Computed values

* Ti2Ru4Ni2Al3Si in I4mm, -2% biaxial strain in the (001) plane: DFT-r2SCAN lattice strain Δd/d0 of the (001) planes 1.322 %
* Ag2AlBSe4 in I-4: DFT-HSE06 formation enthalpy -0.46 eV/atom
* CoCu6Al7 in P2/m: DFT-PBEsol lowest zone-centre optic mode frequency (negative when imaginary) 64.27 cm⁻¹
* IrAl2 in Fm-3m: HSE12s DOS within ~0.2 eV of EF 0.370 states/eV per atom, ⟨vF⟩ 9.784 10⁵ m/s
* CuZnS2O8 in C2/m, +0.75% biaxial strain in the (001) plane: DFT-r2SCAN highest spin magnetic moment among all atomic sites 0.742 Bohr magnetons, E(ε) − E(0) 0.685 meV/atom, mean in-plane stress σ∥ (positive = tensile) 1.315 GPa
* TaMoCo10 in R-3: EAM (force field) bulk modulus 176 GPa
* HfPtVS6 in P312: r2SCAN+D3(BJ) V/N 19.9 Å³/atom
* C6H9N3S2 in P2_1, +2.4% biaxial strain in the (001) plane, other dimensions held: HSE06+D3(BJ) theoretical Eg^dir 2.983 eV, hole effective mass (harmonic mean over directions) 3.705 m_0